[HISS] an O vacancy near the interface of amorphous Al2O3 on amorphous InGaZnO4, 3.1 Å into the amorphous Al2O3 from interface 2, at a site bonded to 3 Al (remark: one site in one model; one charge is only metastable; the same calculation in HSE06 missed its lab check): transition level above valence band of amorphous InGaZnO4 (+1/0) = 4.26 eV
[DFT (r2SCAN)] wurtzite GaN co-doped with Zn (16.7% of cation sites) and Si (16.7% of cation sites), (0001)-oriented film at 0% biaxial strain, single Ga32Zn8Si8N48 special quasirandom structure, monodomain (remark: not checked against measurements): elastic constant C11 = 353 GPa, elastic constant C12 = 131 GPa, elastic constant C13 = 98 GPa, elastic constant C33 = 389 GPa, elastic constant C44 = 96 GPa
[ωB97X-D3(BJ)] gaseous Al(SH)⁺, doublet, cation of: (sulfanyl)aluminium: Al-S distance = 2.142 Å
[ωB97M-V//ωB97X-D3(BJ)] gas-phase dissociative electron attachment e⁻ + GeCl4(NMe3) → GeCl3(NMe3) + Cl⁻ (remark: not checked against measurements): thermochemical threshold energy at 0 K = -0.33 eV
[hybrid DFT (HSE06)] Si dangling bond bonded to two O atoms and one Si atom near the interface between SiO2 and Si(110), 1.4 Å into the amorphous SiO2 from interface 1, total charge 0, reaction: Si-H → H in one of that atom's back bonds (remark: one path at one site in one model; the bonds that change differ from those named; a lower spin state wasn't relaxed; this method missed its lab check): forward barrier = 2.75 eV, reverse barrier = 0.97 eV
[binary-encounter-Bethe (BEB) theory on Hartree-Fock orbitals with an ωB97M-V threshold] gaseous Hf(OMe)3(SMe), name: (methanethiolato)trimethoxohafnium (remark: not checked against measurements; Hartree-Fock's electronic state may differ from DFT's): electron-impact ionization rate coefficient (Maxwellian electrons, kT = 2 eV) = 6.9e-16 m³/s, electron-impact ionization rate coefficient (Maxwellian electrons, kT = 3 eV) = 4.9e-15 m³/s, electron-impact ionization rate coefficient (Maxwellian electrons, kT = 5 eV) = 3e-14 m³/s, electron-impact ionization rate coefficient (Maxwellian electrons, kT = 10 eV) = 1.5e-13 m³/s
[hybrid DFT (HSE06)] Cu6P5Sr2 [I4/mmm, no. 139], r2SCAN-optimized geometry: mean Fermi velocity = 6.73 ×10⁵ m/s
[ωB97X-D3(BJ)] gaseous RhH2F⁺, quartet, rearranged, cation of: fluorodihydridorhodium (remark: a ground state's spin is unsure): shortest Rh-H distance = 1.945 Å, Rh-F distance = 1.819 Å
[hybrid DFT (HSE06)] 3C-SiC [F-43m], Be on C's site, neutral, 2 unpaired electrons (remark: from a small supercell, whose images affect the defect strongly): distance from Be to Si (the nearest Si) = 2.01 Å, stretching force constant between Be and Si (the nearest Si) = 12.2 eV/Å², distance from Be to Si (the 2nd nearest Si) = 2.02 Å, stretching force constant between Be and Si (the 2nd nearest Si) = 9.7 eV/Å², distance from Be to Si (the 3rd to 4th nearest Si) = 2.06 Å, stretching force constant between Be and Si (the 3rd to 4th nearest Si) = 9.3 eV/Å²
[HISS] interstitial O near the a-SiO2/a-InGaZnO4 interface, depth of 1.1 Å in amorphous InGaZnO4 from interface 2, 3 In neighbor(s) in charge state +2, 1 Ga and 2 Zn neighbor(s) in charge state -2 (remark: one site in one model; the defect moves or rebonds away from this site; the same calculation in HSE06 missed its lab check): effective correlation energy U (charge 0) = 0.93 eV
[RPBE//r²SCAN+rVV10] hydroxylated (0001) surface of α-Al2O3 with a bridging OH density of 15.3 nm⁻², reaction O-H* + SiHCl3 → O-SiHCl2* + HCl (first ligand exchange), 1.37 nm² slab cell (remark: r2SCAN+rVV10 missed its lab check on barriers): activation barrier (from the adsorbed state) = 0.88 eV, transition-state energy (relative to the separated reactants) = 1.09 eV, overall barrier (largest rise from any state to a later one, desorption included) = 1.13 eV
[ωB97M-V/C-PCM//B3LYP-D4] Si-Si bond oxidation by peracetic acid in water (Si cluster model Si(SiH3)3-SiH3), one-step oxidation pathway at c_etchant = 1 M, model with 3 additional explicit H₂O (remark: this method missed its lab check): Gibbs energy barrier at 25 °C (largest rise from the reactants or any minimum reached first) = 127.4 kJ/mol, log10 of the Eyring rate per bond in s⁻¹ (25 °C, 1 mol/L of etchant) = -9.5
[rev-vdW-DF2] (0001) face of bare cobalt, ordered monolayer of the carboxylic acid C5H10O2 (R-COOH → RCOO* + ½ H2, R = butyl), areal density 4.76 nm⁻², 1-molecule supercell (remark: this kind of calculation missed its lab check): monolayer thickness (from the uncoated surface's top atom to the molecules', not counting H) = 7.0 Å
[DFT (PBEsol)] zinc blende GaN with Ca on 4.17% of the cation sites and Zr on 4.17% of the cation sites, stress-free, one quasi-random Ga44Ca2Zr2N48 cell (remark: the same calculation in HSE06 missed its lab check): calculated band gap (counting any defect levels) = 1.2 eV
[scalar-relativistic r²SCAN] two-atom system of uncharged Sc and Mo in free space, most stable electronic state found: energy of the next electron configuration found above the lowest (1.8 Å apart) = 0.73 eV, energy of the next electron configuration found above the lowest (2 Å apart) = 0.72 eV
[r²SCAN+rVV10] GaN(10-10) with each topmost Ga capped by one OH and each topmost N by one H, etch step *Ga + *OH + HI(g) → *Ga-I + H2O(g) (HI turning OH into H2O), periodic slab with a lateral area of 0.99 nm²: Ga-I distance in the product between the atoms that were meant to bond = 4.04 Å
[transition-state theory on PBEsol with r²SCAN+rVV10's prefactor] single Mo adatom at a close-packed step on Mo(110) with Sn in every other edge site (remark: the same calculation in r2SCAN+rVV10 missed its lab check on barriers; the adatom is metastable, as it's lower once it enters or rearranges the surface; the added element's arrangement is assumed; the prefactor is assumed, and may be tenfold off): rate per path of descending the step by exchange (25 °C) = 5.3 s⁻¹, rate per path of descending the step by exchange (100 °C) = 1100 s⁻¹, rate per path of descending the step by exchange (250 °C) = 510000 s⁻¹, rate per path of descending the step by exchange (400 °C) = 1.5e+07 s⁻¹
[RPBE on r²SCAN+rVV10 geometries] single Li atom on freestanding pristine monolayer HfS2 in the 1T phase (remark: the same calculation in r2SCAN+rVV10 missed its lab check): binding energy (at its deepest site, against the free atom, positive if bound) = 2.60 eV
[r²SCAN+rVV10] amorphous TiO2 with 4.1 OH per nm², reaction C5H13O3Si* + H2O → C5H14O3Si + OH* at a full inhibitor layer of trimethoxy(propyl)silane (bound by Si(nPr)(OMe)3 + H* → SiC5H13O2* + CH4O; 2.0 per nm²), 1.46 nm² cell (remark: this method missed its lab check on layers' densities and losses; one patch of a glass that a learned potential made; the reference surface relaxed to a lower form): activation barrier (from the adsorbed state) = 1.28 eV, transition-state energy (relative to the separated reactants) = 0.37 eV, reaction energy (from the separated reactants to the adsorbed products) = 0.10 eV, reaction energy (from the separated reactants to the separated products) = 1.41 eV, desorption energy of the gaseous product = 1.31 eV
[DFT (r2SCAN)] amorphous 3:1:2 indium-gallium-zinc oxide, O atom (bonded to 2 In and 1 Ga; 1.80 Å from the defect) at interstitial H (charge +1; as a hydroxyl; nearest metals Zn at 2.4 Å, In at 2.5 Å, In at 2.7 Å, Ga at 3.0 Å and In at 3.0 Å) (remark: not checked against measurements; a learned potential made the glass; without the cell's charged background, about 0.2 eV higher per unit of positive charge; with the core hole its sign may differ): initial-state O 1s binding-energy shift (relative to its element's mean in the defect-free film) = 0.17 eV, initial-state O 1s binding-energy shift (relative to the same atom without the defect) = 0.24 eV
[DFT (PBEsol)] In-substituted AlN in the layered hexagonal phase, kept flat, with In at 33.3% cation-site occupancy, epitaxial constraint: wurtzite-phase (0001), biaxial strain 0%, single quasirandom configuration, Al32In16N48 (remark: not checked against measurements): lattice constant a = 3.246 Å, lattice constant c = 4.920 Å
[HSE06 (partly with r²SCAN force constants) + T-matrix and Boltzmann transport] diamond-cubic germanium [Fd-3m, no. 227], Li_Ge defect, net charge: -1, unpaired electrons: 2, free-carrier scattering omitted (remark: the same calculation in r2SCAN missed its lab check on dopants that give free carriers; leaves out scattering by the defect's spin or reorientation; rough, as its electronic state depends on the k-points; rough, as an atom is too loosely held to be harmonic): lattice thermal conductivity at 300 K (1e17 defects/cm³) = 66.1 W/(m K), lattice thermal conductivity at 300 K (1e18 defects/cm³) = 63.2 W/(m K), lattice thermal conductivity at 300 K (1e19 defects/cm³) = 49.9 W/(m K), lattice thermal conductivity at 300 K (1e20 defects/cm³) = 24.4 W/(m K)
[PBE0-D3(BJ)] gas-phase reaction Zr(OMe)3(SMe) → Zr(OMe)3 + SMe: Zr-S distance to the leaving ligand in the reactant = 2.464 Å, total Wiberg-Mayer bond order to the leaving ligand = 0.91, relaxed force constant of the bond that breaks = 177 N/m, Bader charge on the leaving ligand in the reactant = -0.60 e, electronic dissociation energy to unrelaxed fragments = 380 kJ/mol
[rev-vdW-DF2//r²SCAN+rVV10] HBr/a-InGaZnO4 (coverage 1.7 nm⁻², clean starting surface), removal of one surface atom as ZnBr2(g), lateral cell area of 1.16 nm² (remark: not checked against measurements; a rebuilt layer, which a real surface needn't reach; an upper bound; one patch of a glass that a learned potential made): removal energy (at the easiest site found, with any ligands taken from the surface) = 2.97 eV